When orthorhombic Ga3YN4 (Pmm2, #25) (in the unit cell of InGa3N4) is calculated with HSE06, the lowest optical phonon at the zone centre (negative if imaginary) is 104.6 cm⁻¹.